Relaxed structures from a DFT study of these cases:
- an O vacancy with added H near the interface of amorphous HfO2 on amorphous InGaZn4O7
- an O vacancy near the interface of amorphous HfO2 on amorphous InGaZn4O7

They can include metastable forms and reference structures, such as a clean host or a free molecule. Learned potentials proposed many of the starting structures, and made any amorphous part.

A periodic cell (Ga11Hf40In11O156Zn44, charge +2), relaxed in r2SCAN:
262
Lattice="11 0 0 0 11 0 0 0 26.5684" pbc="T T T"
O 4.419 8.598 0.133
O 10.961 7.118 0.546
O 2.969 6.473 0.656
In 1.485 2.523 0.851
O 6.787 8.979 0.925
O 9.732 9.498 0.878
Zn 7.339 7.116 1.106
Zn 0.165 10.794 1.051
O 6.174 5.556 1.306
Zn 2.874 8.37 1.418
O 1.885 9.973 1.436
Zn 5.885 1.806 1.464
O 1.291 4.485 1.49
O 5.168 10.986 1.517
In 8.002 10.529 1.577
O 10.861 1.582 2.022
Zn 4.424 6.004 1.975
Zn 3.325 0.067 2.162
Zn 10.174 7.93 2.174
O 7.799 1.462 2.28
O 2.623 1.867 2.491
Zn 5.538 9.171 2.493
O 5.385 3.261 2.611
O 8.899 4.144 2.653
Zn 6.925 4.373 2.682
Ga 9.297 2.379 2.751
O 8.425 7.266 2.78
O 4.257 7.813 2.885
Zn 1.45 5.177 3.245
O 3.434 5.44 3.619
O 7.032 9.983 3.587
Zn 0.971 1.857 3.719
O 0.103 6.536 3.655
In 3.718 3.222 3.766
O 10.229 9.2 3.935
O 3.974 10.582 4.024
In 9.055 5.712 4.104
Zn 5.766 0.216 4.437
Zn 8.192 8.682 4.392
O 9.929 1.908 4.506
O 1.703 3.533 4.476
O 7.097 4.892 4.612
Ga 3.581 7.098 4.554
O 2.164 8.399 4.572
Zn 10.082 10.976 4.71
Ga 0.382 7.979 4.783
O 1.249 0.332 5.096
O 5.016 2.057 5.06
Ga 2.709 10.072 5.185
Zn 6.353 3.373 5.45
O 8.24 7.23 5.663
O 10.016 4.974 5.874
O 4.916 7.302 5.864
Zn 1.032 4.681 5.972
Zn 9.513 3.079 6.093
Zn 6.564 6.16 6.061
O 8.832 10.482 6.115
O 2.288 6.143 6.245
O 5.939 10.835 6.455
O 0.039 7.976 6.592
Ga 1.153 1.365 6.651
Zn 4.641 1.342 6.804
O 7.714 2.457 6.766
O 5.339 4.515 6.847
Zn 5.25 8.98 6.888
O 3.228 9.534 6.923
Ga 7.614 0.543 6.975
O 0.394 2.988 6.963
Zn 3.959 5.773 7.189
In 9.411 6.585 7.319
Zn 10.08 9.585 7.317
O 2.819 1.168 7.437
Zn 1.907 7.699 7.552
O 0.124 0.239 7.705
O 7.55 5.609 8.006
In 6.534 3.718 8.423
O 6.188 8.389 8.531
Ga 2.593 10.491 8.506
O 5.162 2.081 8.562
O 10.596 5.588 8.737
O 3.48 6.945 8.731
O 9.281 8.422 8.718
O 7.62 0.319 8.797
Zn 0.441 3.845 8.773
O 1.472 9.067 8.943
Zn 3.246 2.415 9.18
O 2.304 4.066 9.235
Ga 0.121 0.92 9.417
Zn 5.686 0.595 9.666
In 6.678 6.553 9.664
Zn 4.465 8.377 9.737
O 4.102 10.317 9.731
O 1.924 0.853 9.829
O 10.363 2.526 9.789
In 7.638 9.418 9.868
O 5.279 4.997 10.078
In 10.813 8.903 10.219
In 3.191 5.596 10.34
Zn 8.249 1.427 10.425
O 7.293 3.168 10.433
O 10.032 10.842 10.373
Ga 10.227 5.918 10.475
O 8.383 6.115 10.909
O 3.969 2.184 11.113
O 0.467 7.134 11.077
O 6.12 8.145 11.071
O 6.819 0.04 11.161
Zn 5.512 3.43 11.355
In 3.157 0.177 11.522
O 3.678 7.401 11.549
O 8.917 8.849 11.505
Zn 8.396 4.266 11.647
Zn 10.692 2.592 11.74
O 10.451 4.538 11.698
O 1.562 9.927 12.016
Zn 1.956 8.057 12.111
Zn 2.544 2.935 12.168
O 2.395 4.866 12.216
Zn 9.382 10.609 12.244
O 9.069 1.572 12.327
Zn 8.294 7.372 12.561
Ga 5.157 7.745 12.63
O 1.059 1.845 12.86
Zn 6.338 10.895 13.016
Zn 0.553 5.498 13.061
O 5.203 3.999 13.207
O 4.379 0.265 13.254
O 6.564 6.881 13.458
O 8.28 4.102 13.577
O 1.419 7.179 13.73
Zn 0.999 10.795 13.733
Zn 3.546 4.884 13.805
O 6.663 1.678 13.921
Ga 8.39 2.286 13.942
O 9.574 6.63 13.882
O 10.178 9.937 13.871
Zn 6.572 4.982 14.076
O 3.043 2.863 14.215
O 7.152 9.57 14.223
Zn 10.726 8.105 14.336
O 4.5 8.234 14.368
O 0.011 4.248 14.609
Hf 4.924 2.241 14.729
Hf 1.175 2.629 14.942
O 2.214 9.699 14.933
Zn 4.111 10.211 14.897
O 9.423 1.498 15.237
Hf 9.345 5.208 15.352
Hf 2.53 7.669 15.403
Hf 8.744 10.293 15.374
O 1.009 0.798 15.526
O 3.09 5.702 15.451
Hf 6.562 7.819 15.503
O 7.34 5.872 15.667
O 5.139 3.756 16.01
O 4.728 0.736 16.068
O 0.654 7.823 16.137
O 8.443 8.334 16.116
O 8.237 3.702 16.213
O 7.534 0.461 16.502
O 10.286 9.918 16.581
O 1.909 3.267 16.716
O 5.757 9.152 16.832
O 5.373 6.608 16.928
Hf 1.333 10.263 16.887
O 9.836 5.993 17.129
Hf 3.396 4.633 17.203
O 2.924 8.762 17.155
Hf 8.762 2.024 17.266
Hf 6.671 4.702 17.403
Hf 10.137 7.988 17.506
Hf 5.875 0.099 17.681
O 1.998 0.7 18.034
O 10.284 3.485 18.065
Hf 4.496 7.923 18.166
O 10.233 0.978 18.259
O 3 6.261 18.317
O 7.288 2.899 18.352
Hf 0.945 2.298 18.498
O 4.933 4.275 18.491
O 0.379 9.356 18.638
O 7.711 5.816 18.736
O 8.756 8.669 18.892
O 7.569 0.36 18.955
O 4.833 9.859 18.962
O 2.362 3.828 19.126
O 5.107 1.486 19.174
Hf 9.605 5.105 19.195
O 0.268 6.812 19.268
Hf 9.393 10.597 19.582
O 5.653 7.409 19.811
Hf 4.218 3.226 20.098
Hf 1.84 5.67 20.107
Hf 7.684 7.69 20.304
Hf 7.258 2.011 20.356
O 8.696 3.649 20.397
Hf 1.11 8.79 20.398
O 0.696 1.995 20.487
O 2.429 10.322 20.544
Hf 4.39 10.967 20.545
O 2.756 7.557 20.632
O 0.002 4.656 20.715
O 9.042 1.139 20.83
O 9.008 6.401 20.934
O 10.913 10.354 21.049
O 5.917 3.429 21.097
O 3.379 1.669 21.183
O 3.555 4.952 21.184
O 8.387 9.517 21.258
O 6.199 0.51 21.398
Hf 10.089 2.753 21.56
Hf 4.714 7.383 21.667
Hf 1.623 0.72 21.86
O 4.722 9.45 21.883
O 10.986 7.985 22.048
O 6.728 8.002 22.153
O 1.414 5.927 22.316
Hf 10.215 5.912 22.507
O 7.836 2.522 22.642
O 5.769 5.885 22.604
Hf 6.6 10.051 22.729
Hf 9.914 9.864 22.849
O 10.867 1.159 22.929
O 1.728 3.22 22.929
Hf 6.554 4.073 22.984
O 1.659 9.722 22.998
Hf 2.945 4.65 23.148
O 10.31 3.953 23.194
O 3.593 7.276 23.356
O 8.286 5.486 23.451
Hf 1.566 7.704 23.461
O 8.305 10.883 23.539
O 4.633 3.48 23.626
O 2.388 0.986 23.795
O 8.869 8.253 23.76
Hf 7.125 7.084 24.095
O 5.744 0.586 24.209
Hf 0.553 2.457 24.498
O 10.97 6.723 24.469
O 6.07 8.889 24.501
Hf 7.771 1.499 24.647
O 10.798 9.681 24.738
Hf 4.085 1.884 24.864
Zn 9.156 4.131 24.907
O 2.464 5.675 24.854
O 7.202 3.567 24.968
Hf 1.865 10.426 25.022
O 9.562 2.087 25.089
O 5.618 6.095 25.228
O 2.169 8.404 25.281
Hf 3.931 7.145 25.468
O 2.417 2.92 25.58
Hf 9.865 8.106 25.646
O 0.002 4.102 25.737
O 3.689 0.024 25.766
O 8.191 7.029 25.909
O 0.836 0.889 26.052
Hf 5.577 10.177 26.067
O 7.311 0.365 26.291
Zn 5.928 4.396 26.266
O 5.135 2.597 26.386
Hf 1.106 5.641 26.415

A periodic cell (Ga11HHf40In11O156Zn44, charge +3), relaxed in r2SCAN:
263
Lattice="11 0 0 0 11 0 0 0 26.5684" pbc="T T T"
O 4.436 8.597 0.102
O 2.982 6.465 0.637
O 10.969 7.125 0.557
In 1.495 2.542 0.851
O 6.796 8.986 0.914
O 9.732 9.504 0.892
Zn 0.151 10.815 1.048
Zn 7.34 7.121 1.109
O 6.174 5.563 1.301
O 1.899 9.992 1.331
Zn 2.876 8.377 1.366
Zn 5.873 1.816 1.477
O 1.309 4.5 1.494
O 5.173 10.99 1.517
In 8.001 10.538 1.581
O 10.857 1.593 2.016
Zn 4.414 5.979 1.962
Zn 3.321 0.068 2.143
Zn 10.171 7.932 2.188
O 7.784 1.471 2.281
O 2.615 1.863 2.491
Zn 5.548 9.178 2.475
O 5.355 3.287 2.599
O 8.89 4.145 2.646
Ga 9.289 2.381 2.746
Zn 6.917 4.372 2.674
O 8.418 7.269 2.785
O 4.258 7.825 2.835
Zn 1.438 5.178 3.261
O 3.422 5.46 3.629
O 7.027 9.982 3.587
Zn 0.961 1.855 3.718
O 0.087 6.523 3.67
In 3.7 3.228 3.768
O 10.234 9.184 3.942
O 3.95 10.565 4.01
In 9.04 5.705 4.101
Zn 5.742 0.205 4.424
Zn 8.185 8.679 4.398
O 9.917 1.894 4.499
O 1.69 3.53 4.482
Ga 3.615 7.141 4.491
O 7.082 4.886 4.602
O 2.158 8.377 4.582
Zn 10.076 10.962 4.701
Ga 0.375 7.957 4.803
O 4.999 2.051 5.043
O 1.233 0.319 5.093
Ga 2.692 10.062 5.186
Zn 6.335 3.367 5.439
O 8.218 7.223 5.67
O 4.892 7.303 5.849
O 9.984 4.95 5.874
Zn 0.994 4.649 5.993
Zn 6.543 6.154 6.044
Zn 9.48 3.057 6.081
O 8.817 10.465 6.1
O 2.209 6.101 6.334
O 5.913 10.829 6.446
O 10.999 7.963 6.606
Ga 1.126 1.336 6.653
Zn 4.603 1.333 6.778
O 7.686 2.443 6.755
O 5.33 4.528 6.833
Zn 5.228 8.976 6.888
O 3.215 9.536 6.923
Ga 7.593 0.529 6.95
O 0.35 2.949 6.974
Zn 3.927 5.77 7.157
In 9.393 6.554 7.312
Zn 10.027 9.558 7.323
O 2.793 1.162 7.443
Zn 1.856 7.638 7.592
O 0.123 0.184 7.715
O 7.547 5.589 8.011
In 6.511 3.711 8.41
O 5.134 2.083 8.533
O 6.179 8.392 8.528
Ga 2.565 10.465 8.498
O 10.614 5.576 8.724
O 3.487 6.924 8.746
O 7.63 0.295 8.769
Zn 0.411 3.805 8.776
O 9.264 8.405 8.769
O 1.477 9.02 8.971
Zn 3.226 2.395 9.172
O 2.259 4.025 9.288
Ga 0.094 0.892 9.413
Zn 5.668 0.571 9.579
In 6.656 6.55 9.64
Zn 4.447 8.369 9.733
O 4.08 10.308 9.725
O 1.893 0.83 9.829
O 10.307 2.483 9.797
In 7.626 9.414 9.89
O 5.274 4.983 10.075
In 10.809 8.886 10.232
In 3.191 5.566 10.336
Zn 8.248 1.427 10.388
O 7.266 3.149 10.426
O 10.018 10.807 10.391
Ga 10.229 5.882 10.455
O 8.377 6.08 10.877
O 6.786 0.08 11.094
O 3.948 2.176 11.117
O 0.393 7.131 11.14
O 6.099 8.134 11.062
Zn 5.488 3.427 11.355
In 3.125 0.174 11.506
Zn 8.391 4.213 11.624
O 3.677 7.361 11.578
O 8.819 8.885 11.624
O 10.435 4.507 11.685
Zn 10.68 2.566 11.75
O 1.554 9.898 12.021
Zn 1.955 8.029 12.115
Zn 2.518 2.934 12.165
O 2.353 4.862 12.21
Zn 9.466 10.646 12.274
O 9.04 1.573 12.355
Zn 8.38 7.225 12.517
Ga 5.167 7.724 12.628
Zn 6.224 0.18 12.883
O 1.049 1.813 12.867
Zn 0.52 5.489 13.062
O 5.165 4.04 13.206
H 7.633 9.297 13.214
O 4.312 0.3 13.275
O 6.623 6.935 13.479
O 8.276 4.106 13.565
O 1.439 7.163 13.746
Zn 3.493 4.908 13.794
Zn 1.049 10.762 13.754
O 9.622 6.576 13.877
O 10.215 9.912 13.901
O 6.633 1.774 13.953
Ga 8.394 2.296 13.993
Zn 6.57 4.986 14.039
O 7.237 9.774 13.969
O 3.005 2.888 14.222
Zn 10.736 8.071 14.352
O 4.564 8.233 14.386
O 10.993 4.217 14.611
Hf 4.876 2.283 14.762
Hf 1.143 2.596 14.95
Zn 4.132 10.209 14.914
O 2.245 9.676 14.95
O 9.473 1.499 15.258
Hf 9.329 5.162 15.351
Hf 2.526 7.658 15.423
Hf 8.851 10.299 15.436
O 1.034 0.759 15.547
O 3.113 5.706 15.469
Hf 6.502 7.73 15.56
O 7.311 5.821 15.672
O 5.104 3.766 16.047
O 8.387 8.36 15.995
O 4.728 0.75 16.076
O 0.658 7.78 16.149
O 8.217 3.644 16.196
O 7.539 0.439 16.46
O 10.319 9.874 16.645
O 1.886 3.255 16.717
O 5.749 9.173 16.8
Hf 1.375 10.26 16.935
O 5.395 6.626 16.965
O 9.791 5.971 17.11
Hf 3.374 4.623 17.217
O 2.931 8.771 17.173
Hf 8.76 2.003 17.312
Hf 6.669 4.684 17.429
Hf 10.211 7.916 17.578
Hf 5.885 0.108 17.674
O 2.035 0.703 18.064
O 10.264 3.46 18.077
Hf 4.486 7.936 18.198
O 10.271 0.95 18.252
O 3 6.274 18.314
O 7.306 2.934 18.382
Hf 0.948 2.293 18.503
O 4.928 4.296 18.502
O 7.706 5.824 18.743
O 0.461 9.297 18.677
O 7.616 0.423 18.907
O 8.768 8.674 18.859
O 4.854 9.873 18.964
O 2.359 3.841 19.119
O 5.13 1.5 19.171
Hf 9.598 5.093 19.203
O 0.212 6.729 19.182
Hf 9.403 10.597 19.602
O 5.659 7.421 19.816
Hf 4.228 3.244 20.109
Hf 1.832 5.672 20.11
Hf 7.696 7.698 20.294
Hf 7.273 2.037 20.382
O 8.702 3.669 20.435
O 0.713 2.011 20.491
Hf 1.173 8.863 20.474
O 2.77 7.564 20.619
O 2.462 10.376 20.584
Hf 4.425 10.997 20.554
O 0.009 4.662 20.723
O 9.061 1.162 20.822
O 9.018 6.415 20.932
O 5.924 3.454 21.101
O 10.924 10.392 21.06
O 3.417 1.695 21.205
O 3.533 4.938 21.192
O 8.405 9.528 21.238
O 6.235 0.517 21.39
Hf 10.111 2.768 21.575
Hf 4.732 7.401 21.68
Hf 1.646 0.779 21.896
O 4.749 9.467 21.879
O 0.004 7.986 22.046
O 6.752 8.009 22.148
O 1.419 5.925 22.316
Hf 10.207 5.928 22.52
O 7.825 2.527 22.644
O 5.774 5.899 22.598
Hf 6.629 10.053 22.727
O 10.867 1.168 22.944
O 1.706 3.166 22.893
Hf 9.953 9.877 22.873
Hf 6.553 4.089 22.996
O 1.635 9.719 23.002
Hf 2.912 4.612 23.147
O 10.313 3.969 23.21
O 8.289 5.495 23.45
O 3.605 7.321 23.359
Hf 1.573 7.694 23.48
O 8.329 10.895 23.531
O 4.626 3.489 23.623
O 2.406 0.972 23.82
O 8.893 8.262 23.759
Hf 7.144 7.097 24.099
O 5.757 0.595 24.202
Hf 0.541 2.458 24.521
O 10.969 6.728 24.479
O 6.101 8.904 24.49
Hf 7.773 1.504 24.646
O 2.454 5.69 24.825
O 10.802 9.703 24.768
Hf 4.098 1.888 24.87
Zn 9.158 4.142 24.923
O 7.209 3.575 24.971
O 9.562 2.096 25.103
Hf 1.879 10.424 25.062
O 5.636 6.095 25.215
O 2.165 8.397 25.297
Hf 3.947 7.136 25.454
O 2.421 2.946 25.56
Hf 9.872 8.118 25.664
O 3.709 0.036 25.777
O 0.004 4.109 25.75
O 8.2 7.038 25.911
O 0.843 0.912 26.056
Hf 5.594 10.183 26.06
O 7.324 0.368 26.286
Zn 5.94 4.4 26.27
O 5.143 2.604 26.389
Hf 1.113 5.653 26.415

A periodic cell (Ga11Hf40In11O156Zn44, charge +2), relaxed in HSE06:
262
Lattice="11 0 0 0 11 0 0 0 26.5684" pbc="T T T"
O 4.429 8.605 0.108
O 10.966 7.117 0.536
O 2.973 6.485 0.638
In 1.493 2.525 0.851
O 6.801 8.984 0.904
O 9.74 9.502 0.878
Zn 0.182 10.798 1.044
Zn 7.345 7.11 1.088
O 6.169 5.554 1.298
Zn 5.889 1.806 1.448
Zn 2.877 8.386 1.371
O 1.312 4.487 1.476
O 1.886 9.977 1.477
In 8.009 10.53 1.544
O 5.16 10.989 1.499
O 10.876 1.596 2.012
Zn 4.417 6.012 1.956
Zn 3.327 0.079 2.186
O 7.823 1.45 2.248
Zn 10.184 7.922 2.173
O 2.625 1.881 2.491
Zn 5.556 9.195 2.463
O 5.38 3.251 2.609
Ga 9.305 2.376 2.733
O 8.892 4.134 2.659
Zn 6.914 4.375 2.68
O 8.437 7.244 2.771
O 4.274 7.836 2.85
Zn 1.462 5.179 3.237
O 3.443 5.467 3.627
O 7.043 9.982 3.577
Zn 0.976 1.866 3.724
O 0.103 6.524 3.668
In 3.722 3.226 3.76
O 10.238 9.184 3.95
O 3.97 10.572 4.041
In 9.051 5.695 4.102
Zn 8.197 8.647 4.348
Zn 5.762 0.193 4.457
O 9.933 1.902 4.484
O 1.718 3.543 4.468
Ga 3.631 7.147 4.496
O 7.092 4.886 4.605
O 2.174 8.379 4.611
Zn 10.077 10.969 4.707
Ga 0.386 7.957 4.798
O 1.255 0.335 5.108
O 5 2.073 5.064
Ga 2.702 10.068 5.201
Zn 6.346 3.378 5.473
O 8.232 7.216 5.658
O 9.991 4.958 5.87
O 4.904 7.309 5.853
Zn 1.009 4.65 5.981
Zn 6.555 6.156 6.047
Zn 9.505 3.057 6.083
O 8.846 10.53 6.135
O 2.223 6.098 6.341
O 5.942 10.845 6.464
O 0.007 7.962 6.595
Ga 1.153 1.345 6.671
Zn 4.628 1.348 6.805
O 7.705 2.459 6.778
O 5.353 4.54 6.862
Zn 5.232 8.983 6.913
O 3.238 9.565 6.934
Ga 7.607 0.554 6.993
O 0.376 2.959 6.97
Zn 3.938 5.778 7.172
In 9.394 6.564 7.312
Zn 10.058 9.576 7.308
O 2.815 1.174 7.456
Zn 1.858 7.631 7.604
O 0.168 0.195 7.733
O 7.553 5.604 8.035
In 6.523 3.729 8.437
Ga 2.577 10.473 8.519
O 5.166 2.093 8.563
O 6.179 8.383 8.551
O 10.582 5.589 8.743
O 9.25 8.416 8.707
O 7.617 0.306 8.809
Zn 0.435 3.841 8.783
O 3.49 6.923 8.757
O 1.475 9.032 8.964
Zn 3.239 2.399 9.19
O 2.291 4.046 9.291
Ga 0.138 0.9 9.434
Zn 5.676 0.587 9.651
In 6.675 6.549 9.673
O 4.098 10.308 9.739
O 1.935 0.828 9.842
O 10.378 2.501 9.793
Zn 4.451 8.364 9.759
In 7.61 9.411 9.877
O 5.287 4.994 10.089
In 10.77 8.875 10.173
In 3.209 5.577 10.35
Zn 8.226 1.421 10.44
O 7.288 3.168 10.436
O 10.064 10.815 10.387
Ga 10.212 5.915 10.478
O 8.373 6.111 10.913
O 3.966 2.172 11.126
O 0.422 7.154 11.086
O 6.108 8.122 11.08
O 6.802 0.033 11.158
Zn 5.508 3.421 11.365
In 3.186 0.173 11.529
O 8.889 8.846 11.487
O 3.669 7.385 11.562
Zn 10.679 2.589 11.743
Zn 8.394 4.267 11.652
O 10.445 4.538 11.693
Zn 1.94 8.06 12.098
O 1.624 9.944 12.065
Zn 2.544 2.943 12.174
O 2.401 4.872 12.224
Zn 9.395 10.589 12.238
O 9.06 1.562 12.328
Zn 8.287 7.37 12.563
Ga 5.145 7.73 12.638
O 1.052 1.878 12.873
Zn 6.338 10.909 13.021
Zn 0.549 5.496 13.067
O 5.204 3.998 13.217
O 4.385 0.283 13.273
O 6.554 6.882 13.472
O 8.282 4.099 13.585
O 1.415 7.19 13.731
Zn 3.542 4.879 13.82
Zn 1.008 10.792 13.751
O 6.665 1.686 13.928
Ga 8.389 2.287 13.939
O 9.565 6.631 13.894
O 10.176 9.937 13.873
Zn 6.578 4.979 14.087
O 3.041 2.867 14.229
O 7.159 9.579 14.228
Zn 10.722 8.103 14.341
O 4.496 8.236 14.367
O 0.007 4.257 14.622
Hf 4.923 2.242 14.729
Hf 1.169 2.634 14.94
Zn 4.121 10.214 14.908
O 2.224 9.709 14.969
O 9.409 1.504 15.24
Hf 9.343 5.217 15.37
Hf 2.521 7.677 15.406
Hf 8.745 10.301 15.377
O 1.002 0.807 15.528
O 3.089 5.715 15.463
Hf 6.563 7.825 15.505
O 7.344 5.879 15.677
O 5.135 3.765 16.009
O 4.738 0.75 16.077
O 0.648 7.83 16.14
O 8.444 8.345 16.119
O 8.234 3.714 16.225
O 7.539 0.462 16.512
O 10.287 9.923 16.576
O 1.896 3.275 16.718
O 5.745 9.16 16.822
O 5.387 6.618 16.933
Hf 1.329 10.271 16.894
Hf 3.391 4.628 17.202
O 9.841 6.005 17.15
O 2.915 8.749 17.171
Hf 8.759 2.033 17.269
Hf 6.664 4.704 17.405
Hf 10.132 8.006 17.504
Hf 5.88 0.103 17.682
O 1.993 0.713 18.03
O 10.279 3.487 18.061
Hf 4.499 7.927 18.162
O 10.227 0.988 18.259
O 3.011 6.252 18.322
O 7.284 2.899 18.352
Hf 0.941 2.305 18.493
O 4.928 4.265 18.486
O 0.357 9.379 18.637
O 7.705 5.813 18.743
O 8.751 8.675 18.891
O 7.572 0.364 18.958
O 4.843 9.859 18.958
O 2.365 3.826 19.118
O 5.108 1.48 19.177
Hf 9.588 5.095 19.201
O 0.309 6.859 19.3
Hf 9.397 10.601 19.58
O 5.659 7.421 19.812
Hf 4.215 3.221 20.094
Hf 1.856 5.678 20.098
Hf 7.688 7.692 20.301
Hf 7.256 2.006 20.357
O 8.698 3.642 20.393
Hf 1.103 8.773 20.383
O 0.697 1.998 20.485
O 2.431 10.31 20.534
Hf 4.388 10.963 20.538
O 2.767 7.559 20.629
O 0.001 4.664 20.702
O 9.043 1.138 20.829
O 9.021 6.404 20.917
O 10.916 10.346 21.045
O 5.915 3.425 21.09
O 3.374 1.659 21.169
O 3.553 4.944 21.174
O 8.395 9.515 21.255
O 6.195 0.505 21.391
Hf 10.091 2.744 21.555
Hf 4.719 7.399 21.662
Hf 1.62 0.705 21.841
O 4.727 9.454 21.884
O 6.734 8.006 22.146
O 10.987 7.989 22.051
O 1.416 5.937 22.305
Hf 10.23 5.907 22.484
O 7.828 2.52 22.632
O 5.768 5.893 22.599
Hf 6.602 10.055 22.726
Hf 9.91 9.859 22.84
O 10.878 1.168 22.917
O 1.742 3.249 22.955
Hf 6.557 4.08 22.968
O 1.667 9.726 22.987
Hf 2.96 4.675 23.14
O 10.313 3.955 23.177
O 3.586 7.264 23.343
O 8.29 5.495 23.427
Hf 1.561 7.71 23.456
O 8.308 10.886 23.531
O 4.637 3.493 23.623
O 2.387 0.996 23.775
O 8.866 8.267 23.765
Hf 7.134 7.088 24.086
O 5.753 0.587 24.2
Hf 0.565 2.462 24.492
O 10.973 6.727 24.459
O 6.072 8.891 24.486
Hf 7.774 1.506 24.63
O 10.813 9.668 24.721
Hf 4.084 1.891 24.852
O 7.209 3.575 24.945
Zn 9.164 4.131 24.887
O 2.469 5.684 24.851
Hf 1.871 10.436 24.992
O 9.565 2.097 25.071
O 5.622 6.108 25.218
O 2.182 8.417 25.265
Hf 3.935 7.153 25.45
O 2.424 2.907 25.593
Hf 9.872 8.105 25.637
O 3.694 0.027 25.735
O 0.012 4.104 25.727
O 8.205 7.021 25.895
O 0.845 0.886 26.039
Hf 5.582 10.185 26.05
Zn 5.933 4.401 26.244
O 7.313 0.368 26.274
O 5.148 2.597 26.365
Hf 1.11 5.64 26.404
